{"compound": "Mg₂STe", "space_group": "P3m1", "system": "uniaxially strained by -2% along [0001]", "method": "PET-OMat-S (machine-learned potential)", "energy relative to the unstrained structure [meV atom⁻¹]": 1.725, "uniaxial normal stress (compression negative) [GPa]": -0.958}
{"compound": "Si3GeS4Se4", "space_group": "P1", "method": "PBEsol", "static dielectric constant κ": 9.0}
{"compound": "Zr₄CN₃", "space_group": "Pm-3m", "method": "SCAN", "density of states N(E) averaged over approximately EF ± 0.2 eV [states/eV per atom]": 0.278}
{"compound": "B4 MgSe", "system": "uniaxially strained by -0.75% along [11-20]", "method": "LDA", "energy relative to the unstrained structure [meV atom⁻¹]": 0.194, "uniaxial normal stress (compression negative) [GPa]": -0.326}
{"compound": "LuCoIrGe₂", "space_group": "I-4m2", "system": "-1.5% biaxial strain parallel to (001)", "method": "r2SCAN", "wavenumber of the lowest-lying optical phonon at the Brillouin zone centre (negative if imaginary) [1/cm]": 95.13}
{"compound": "HfNbMo", "space_group": "Imma", "method": "PBEsol", "wavenumber of the lowest-lying optical phonon at the Brillouin zone centre (negative if imaginary) [1/cm]": 126.1, "λe-ph": 0.368, "electron MFP at 300 K [nm]": 5.960}
{"compound": "MgNiO₂", "space_group": "I4₁/amd", "system": "-1% biaxial strain parallel to (001)", "method": "MACE-MPA-0 (machine-learned potential)", "remark": "not the ground state; without LO-TO splitting", "maximum zone-center phonon frequency (no LO-TO splitting) [1/cm]": 414}
{"compound": "LuGeNO₂", "space_group": "Imma", "method": "PBEsol", "reciprocal of the direction-averaged inverse hole effective mass [m_0]": 0.684}